Simulation summary

Calculations on orthorhombic CoScSn (Fmmm, #69) with PBEsol yield a density of states within about 0.2 eV of the Fermi level of 1.008 states/eV per atom, a shear modulus (Hill average) of 22.75 GPa and a Young's modulus (Hill average) of 63.89 GPa.

With AM05, we obtain for LiMgPdSn-type AlCoFeV a net moment of 0.23 μB/atom.

Calculations on orthorhombic CN₂Nb₂Zr (Immm, #71) with r2SCAN yield a volume of 11.4 Å³/atom.

Calculations on a neutral Ta-on-Mo antisite (site 2 of 2) in TaMo2ReS8 (Pmm2) (24-atom cell) with PBE+D3(BJ) yield a mean outward shift of the defect site's first shell of neighbours of 0.026 Å and a largest shift of a host atom of 0.033 Å.

Calculations on a fluorine-for-oxygen substitution (FO) (next to 1 Mg and 3 Mo) in majindeite (Mg₂Mo₃O₈) (1/16 substitution) with RPBE (remark: doubtful: the cells may differ in a second way, such as a distortion that only some of them made, so their differences needn't come from the stated change) yield a density of states within about 0.4 eV of the Fermi level of 0.185 states/eV per atom.

Calculations on a (110)-oriented slab of Al₂CoIr (ca. 8 Å thick, outermost aluminum exchanged for titanium) with r2SCAN yield a calculated band gap of 0.00 eV.

Calculations on the (11-20) surface of InAlCO (P3m1) (6.8 Å film) with PBE (remark: doubtful) yield a density of states within about 0.2 eV of the Fermi level of 0.123 states/eV per atom.

Calculations on a neutral scandium-on-aluminum antisite defect (ScAl) in monoclinic AlCu₂O₄Sc (C2/m, #12) (32-atom cell, μ_i = μ_i(pure element)) with PET-OMAD-S (machine-learned potential) yield a defect formation energy of -1.39 eV.